First-principles data

Task: estimate the r2SCAN meta-GGA result for orthorhombic TaRu₃P₂ (tantalum ruthenium phosphide) [Pmc2₁, #26].
Answer: ρλ product along the least favorable axis 61.8 ×10⁻¹⁶ Ω m²

Task: estimate the r2SCAN meta-GGA result for Sc5O7 [C2/m].
Answer: ρλ product along the least favorable axis 114 ×10⁻¹⁶ Ω m²

Task: estimate the r2SCAN meta-GGA result for monoclinic La₂Cu₂Al intermetallic [C2/c, #15].
Answer: ρλ product along the least favorable axis 27.3 ×10⁻¹⁶ Ω m²

Task: estimate the r2SCAN meta-GGA result for YRhAl [P-62m].
Answer: ρλ product along the least favorable axis 27.7 ×10⁻¹⁶ Ω m²